Computed values

| Formula | Symmetry | Case | Theory | Remark | Result |
|---|---|---|---|---|---|
| monoclinic HfO2 | P21/c, no. 14 | Lu–Cu complex (Lu_Hf–Cu_i), charge +1, spin 1/2, about C1 symmetry, nucleus: Lu with 7 O at 2.14 to 2.32 Å, part of the defect, 2.99 Å from the atom with the most spin | DFT-HSE06 | the isotropic part lacks core polarization | isotropic ¹⁷⁵Lu hyperfine coupling a -7.96 MHz; axial ¹⁷⁵Lu hyperfine coupling b (A∥ = a + 2b) 0.27 MHz |
| Zn0.67Mg0.33O in the NaCl (B1) structure with 12.5% yttrium on the metal sites and compensating metal vacancies on 6.25% of them | - | fully relaxed Zn23Mg16Y6O48 supercell, one special quasi-random structure | DFT-PBEsol | not checked against measurements | lattice constant a 4.336 Å |
| gaseous Cu(OMe) | - | name: methoxocopper | binary-encounter-Bethe (BEB) theory on G0W0 levels//ωB97X-D3(BJ) | not checked against measurements | total electron-impact ionization cross section at 10 eV 0.217 Å²; total electron-impact ionization cross section at 12 eV 0.716 Å²; total electron-impact ionization cross section at 15 eV 1.65 Å²; total electron-impact ionization cross section at 20 eV 3.44 Å²; total electron-impact ionization cross section at 30 eV 5.96 Å²; total electron-impact ionization cross section at 50 eV 8.34 Å² |
| cubic Dy2O3 | - | Co on Dy's site, on the 8a site with 6 O neighbours at a mean 2.28 Å, in the growth that favours it most, with chemical potentials relative to the elements of -1.86 eV for Co and -7.83 eV for Dy | r2SCAN with HSE06 band edges | the guest's 4f shell is frozen; not checked against measurements | formation energy with Fermi level in mid gap 1.70 eV |
| SiC (polytype 3C, space group F-43m, dopant Tl, Si-site dopant occupancy 3.12%, concentration 1.5×10²¹ cm⁻³) | - | neutral dopants arranged periodically, fixed undoped r2SCAN cell, without spin-orbit interaction | TASK on r2SCAN geometries | not checked against measurements; its carriers are neither clearly free nor bound; the valence band edge is ill-defined | shift on doping of the lowest level into which the valence band edge splits (minority spin) -0.361 eV; spectral weight of the lowest level into which the valence band edge splits (minority spin) 46 %; shift on doping of the second-lowest level into which the valence band edge splits (minority spin) 0.385 eV; spectral weight of the second-lowest level into which the valence band edge splits (minority spin) 49 % |
| wurtzite GaN | - | Mn–Sc complex (MnGa–ScGa), charge +2, spin 1, about Cs symmetry, nucleus: N with 1 Mn at 1.80 Å and 3 Ga at 2.04 Å, 1.8 Å from the atom with the most spin, mean of 2 alike | DFT-HSE06 | - | isotropic ¹⁴N hyperfine coupling a -3.25 MHz; axial ¹⁴N hyperfine coupling b (A∥ = a + 2b) -2.48 MHz; quadrupole coupling eQVzz/h of ¹⁴N 1.27 MHz; field-gradient asymmetry η 0.16; net spin on the atom (in its Voronoi cell) -0.072 electrons; net s spin on the atom (in its PAW sphere) -0.004 electrons |
| V_Al near the Al0.5Ga0.5N/GaN(0001) interface, with the Al0.5Ga0.5N pseudomorphic | - | d = 3.5 Å into Al0.5Ga0.5N from interface 2, (000-1) N-face of GaN abutting Al0.5Ga0.5N, NN: 4 N | DFT-HSE06 | one site in one model; the defect moves or rebonds away from this site; a broken-symmetry spin state; this method missed its lab check | effective correlation energy U (charge +1) -0.05 eV |
| bare W(110) | - | N atom (bonded to C and N, and to 2 W of the surface) of intact adsorbed benzotriazole, coverage 0.88 per nm² | r2SCAN+rVV10 | - | bond length N-C 1.41 Å; bond length N-N 1.43 Å; shortest bond length N-W (to the surface) 2.20 Å; longest bond length N-W (to the surface) 2.28 Å; height above the adsorbate-free surface's top heavy atom 1.7 Å |
| the aqueous cleavage of the Si-N bond of Si(NHSiH3)2(NH2)-NH2 (a cluster model of silicon nitride) by H2PO4⁻ | - | 3 further explicit waters, etchant at 1 mol/L, associative path | ωB97M-V/C-PCM//B3LYP-D4 | this method missed its lab check; the change with temperature is unreliable; ωB97M-V's Si-N barriers are far below those from measured etch rates | log10 of the Eyring rate per bond in s⁻¹ (80 °C, 1 mol/L of etchant) 3.3; log10 of the Eyring rate per bond in s⁻¹ (160 °C, 1 mol/L of etchant) 3.3 |
| MgO | Fm-3m | F on O's site next to Ga on Mg's site, charge +1, spin 1/2, about C4v symmetry, nucleus: Mg with 1 F at 1.95 Å and 5 O at 1.99 to 2.10 Å, 4.49 Å from the atom with the most spin | DD-PBE0 on HSE06 geometries | this charge is never the stable one | quadrupole coupling eQVzz/h of ²⁵Mg -3.19 MHz; net spin on the atom (in its Voronoi cell) 0.003 electrons |
| reaction in which gaseous PtCl2(CO)2 and Al(N(CH3)2)3 swap ligands to produce gaseous Pt(N(CH3)2)Cl(CO)2 and Al(N(CH3)2)2Cl | - | - | ωB97X-D3(BJ) | - | reaction entropy at 298 K and 1 bar 14.0 J/(mol K); zero-point contribution to the reaction enthalpy 0.1 kJ/mol |
| SiH3Cl(ads) → SiH3(ads) + Cl(ads) on Si-terminated NbSi2(10-12), CH3-precovered at 7.8 nm⁻² | - | periodic surface cell of 1.53 square nanometres | r2SCAN+rVV10//rev-vdW-DF2 | not checked against measurements; the surface itself rearranges; the layer rearranges into a higher form than its reference, and a lower one may exist; may include a further rebuilding of the surface | reaction energy (each species adsorbed separately) -0.36 eV |
| amorphous indium-gallium oxide (3:1 In:Ga) | - | H atom (neighbours In at 1.74 Å (which has 5 O), In at 2.09 Å (5 O); nearest O at 2.40 and 2.43 Å) at interstitial H (charge -1; as H on metal; nearest metals In at 1.7 Å, In at 2.1 Å, In at 2.9 Å, Ga at 3.0 Å and In at 3.6 Å) | HSE06 on r2SCAN geometries | such values missed their lab check, which had only other elements; a learned potential made the glass; usually not the lowest form at this charge; includes a lasting rearrangement of the glass | quadrupole coupling C_Q of ²H 0.073 MHz; field-gradient asymmetry η 0.14 |
| elementary step CH3CH2I* ⟶ CH3CHI* + H* on a Ru(0001) surface precovered with 4-isopropyltoluene at 0.6 nm⁻² | - | 1.59 nm² cell, cymene: p-cymene | r2SCAN+rVV10//rev-vdW-DF2 | not checked against measurements | reaction energy (each species adsorbed separately) 1.53 eV |
| c-BN | - | Mg–Mg complex (MgB–MgB), charge 0, spin 1, about C2v symmetry, nucleus: Mg with 4 N at 1.81 to 1.86 Å, part of the defect, 1.86 Å from the atom with the most spin, mean of 2 alike | r2SCAN on HSE06 geometries | probably depends on the cell's size | quadrupole coupling eQVzz/h of ²⁵Mg 13.0 MHz; net spin on the atom (in its Voronoi cell) 0.024 electrons |
| freestanding (110)-oriented tetragonal Hf0.5Zr0.5O2 (P42/nmc) thin film with a thickness of 6 cation layers | - | indexed using lattice parameters 3.6, 3.6 and 5.2 Å, Hf planes alternating with Zr planes, 2 additional peroxidic O per 26 Å² on each of the two surfaces | one-shot HSE06 on r2SCAN+rVV10 orbitals and geometries | not checked against measurements; the bare film is only metastable; it may have no barrier to the lower form; only metastable | energy change from the bare film (per O added as a peroxide, taking up O2, negative if favorable) 0.163 eV; change in ionisation energy from the bare film (from the bulk band edge, mean of both faces) 0.31 eV |
| amorphous InGaZnO_x (In/Ga/Zn molar ratio 3/2/1) | - | O atom (bonded to 3 In and 1 Zn at 1.93 to 2.55 Å), quenched structure 6, no defects | DFT-r2SCAN | such values missed their lab check; a learned potential made the glass | quadrupole coupling C_Q of ¹⁷O 3.32 MHz; field-gradient asymmetry η 0.54 |
| AuAl2 | Fm-3m | free-standing 0.42 nm thick (110) film, 2 atomic layers, 300 K, current along [1-10] | RPBE on rescaled r2SCAN geometries | not checked against measurements | ballistic conductance per width (Fermi level shifted by -0.2 eV) 3.77 G₀/nm; ballistic conductance per width (Fermi level shifted by -0.1 eV) 3.53 G₀/nm; ballistic conductance per width (Fermi level shifted by +0.1 eV) 3.13 G₀/nm; ballistic conductance per width (Fermi level shifted by +0.2 eV) 3.56 G₀/nm |
| GaAl3P4 | P-43m, no. 215 | vanadium-on-Al substitution, chemically ordered alloy | DFT-r2SCAN | - | unpaired electrons (charge +1) 1; unpaired electrons (charge 0) 2; unpaired electrons (charge -1) 3; local moment on the V atom (charge +1, in its PAW sphere) 1.14 μB; local moment on the V atom (charge 0, in its PAW sphere) 1.87 μB; local moment on the V atom (charge -1, in its PAW sphere) 2.31 μB |
| W_2 adsorbed on TMS-functionalized α-cristobalite SiO2(101) (2.4 O-TMS and 2.4 OH groups per nm²) | - | - | r2SCAN+rVV10 | this method missed its lab check; reactions weren't searched for, so a lower one may exist | energy of a form that breaks surface bonds, relative to the lowest intact form -3.10 eV |
| InGaZnO4 (amorphous) | - | one Kr atom, in the limiting constriction of one cell, whose centre lies 1.62 Å from the nearest atom of the undistorted network, shortest contact 2.59 Å for Kr···Zn | r2SCAN+rVV10 | not checked against measurements; a learned potential made the glass; bonds of the glass change; a lower path may be missing | barrier to permeation (highest point of the easiest path through the glass, relative to the free gas) 4.42 eV; barrier to diffusion (highest point of the easiest path through the glass, relative to the lowest site) 2.58 eV; zero-point correction to the barrier to permeation 0.02 eV |
| intermediate of the gas-phase ligand exchange Ni(Me-amd)2 + SiH2Cl2 → Ni(Me-amd)Cl + SiH2ClN(C(CH3)(NCH3))(CH3) | - | singlet, with both the old and the new bonds; Me-amd: N,N'-dimethylacetamidinate | ωB97X-D3(BJ) | spin-contaminated | Si-N distance (bond that the reaction forms) 1.77 Å; Si-N Mayer bond order (bond that the reaction forms) 0.93 |
| hydroxylated alpha-Al2O3 (0001) surface with 15.3 bridging OH groups per square nanometre | - | reaction O-H* + O-AlCl2* → (O)2AlCl* + HCl (later ligand exchange; following O-H* + AlCl3 → O-AlCl2* + HCl; the grafted Al is bonded to one O and two OH of the surface), 1.37 nm² simulation cell | transition-state theory on RPBE//r2SCAN+rVV10 | r2SCAN+rVV10 missed its lab check on barriers | log10 of the rate constant of crossing the barrier in s⁻¹ (100 °C) 6.5; log10 of the rate constant of crossing the barrier in s⁻¹ (200 °C) 7.8; log10 of the rate constant of crossing the barrier in s⁻¹ (300 °C) 8.6; log10 of the rate constant of crossing the barrier in s⁻¹ (400 °C) 9.2 |
| amorphous gallium-zinc oxide (1:2 Ga:Zn) | - | O atom (bonded to 4 Zn; 3.38 Å from the defect) at interstitial H (charge -1; as H on metal; nearest metals Zn at 1.6 Å, Zn at 1.7 Å, Zn at 2.3 Å, Zn at 2.5 Å and Ga at 2.9 Å) | LAK on r2SCAN geometries | such values missed their lab check; a learned potential made the glass; usually not the lowest form at this charge | quadrupole coupling C_Q of ¹⁷O 3.66 MHz |
| amorphous gallium-zinc oxide (1:1 Ga:Zn) | - | Zn atom (bonded to 4 O; 2.42 Å from the defect) at an O vacancy holding one H (charge -1; as H on metal; the missing O was bonded to 2 Ga and 1 Zn; nearest metals Zn at 1.7 Å, Ga at 1.9 Å, Zn at 2.5 Å, Zn at 3.0 Å and Ga at 3.1 Å) | DFT-r2SCAN | such values missed their lab check; a learned potential made the glass; metals trap two of the electrons; includes a lasting rearrangement of the glass | quadrupole coupling C_Q of ⁶⁷Zn -15.0 MHz; field-gradient asymmetry η 0.85 |
| the sublimation Ga2(C9H14N2)2(Me)2(s) → Ga2(C9H14N2)2(Me)2(g) (C9H14N2 has SMILES CC(C)(C)[N-]Cc1ccc[n-]1) | - | molecular crystal, space group C2/c, 4 formula units per primitive cell, hypothetical packing copied from the Al analogue | rev-vdW-DF2 | this method missed its lab check on differences between like compounds; this functional's sublimation energies depend on the pseudopotentials | static sublimation energy (no vibrations) 155.1 kJ/mol; sublimation enthalpy at 298 K (estimated as the static energy minus 2RT) 150.1 kJ/mol; energy to separate the crystal into unrelaxed molecules 159.9 kJ/mol; energy change of a free molecule on relaxing from its shape in the crystal -4.9 kJ/mol |
| Ti2AlN | P63/mmc, no. 194 | vacancy-mediated Hf diffusion, substitutional on the Al site, paired with V_Al | optB86b-vdW on r2SCAN geometries | the same calculation in r2SCAN missed its lab check; an upper bound; diffusion in real samples may be far faster | activation energy of diffusion with equilibrium vacancies (against bulk Al) 3.88 eV |
| a-SiO2 on monolayer MoS2 | - | Mo atom (bonded to 5 S at 2.35 to 2.39 Å; 4.1 Å from the defect's centre; 3.0 Å into the monolayer MoS2 from the other interface) at an S vacancy with added 2 F (charge -1; spin moment 1 μB; 0.7 Å into the monolayer MoS2 from the interface) in a stack | PBEsol ΔSCF on HSE06+D3(BJ) geometries | atoms' shifts narrowly missed their lab check; one small model of the interface; the mean of any spin-split line; includes a wider rearrangement of the stack; atoms move off their sites | core-level Mo 3d binding-energy shift (relative to the mean line inside the monolayer MoS2 without the defect) -0.70 eV |
| elementary step SiH2Cl2(ads) → SiHCl2(ads) + H(ads) on CsCl-structured RuSi(110) terminated by both Ru and Si, at CO precoverage of 6.2 nm⁻² | - | periodic surface cell of 0.97 square nanometres | optB88-vdW//rev-vdW-DF2 | the same calculation in rev-vdW-DF2 missed its lab check on clean surfaces' barriers | activation barrier from the adsorbed reactant 0.64 eV; reverse activation barrier from the separately adsorbed products 0.95 eV; energy of the transition state relative to the gas-phase reactant -0.35 eV; energy of the transition state less that on the clean surface, both relative to the gas 0.88 eV |
| the aqueous oxidation of the Si-Si bond of Si(SiH3)3-SiH3 (a cluster model of silicon) by H2O2 with NH3 | - | 3 further explicit waters, etchant at 1 mol/L, its parts already together, multistep oxidation | LC-ωPBE-D3(BJ)/SMD//B3LYP-D4 | this method missed its lab check; the change with temperature is unreliable | log10 of the Eyring rate per bond in s⁻¹ (80 °C, 1 mol/L of preassociated etchant) -3.3 |
| pristine (10-10) facet of β-phase Si3N4 | - | C atom (bonded to 3 H and C) of intact adsorbed acetic acid, surface coverage 0.76 nm⁻² | r2SCAN on r2SCAN+rVV10 geometries | at best metastable, as a reacted form is lower; a bond of the surface opens | Bader charge of C (ground state) 0.07 e; Bader charge of C (with the core hole, counting its charge) -1.12 e; adsorbate's gain of Bader electrons with the core hole (which overstates the charge transfer) 0.17 |
| (110) face of bare tantalum | - | ordered monolayer of the sulfonic acid C8H18O3S (R-SO3H → RSO3* + ½ H2, R = octyl), coverage 4.35 molecules nm⁻², 1 per surface cell | BEEF-vdW on rev-vdW-DF2 geometries | not checked against measurements | reaction energy per molecule (from the uncoated surface and the gas, negative if favourable) -2.73 eV; work function of the uncoated surface 5.01 eV |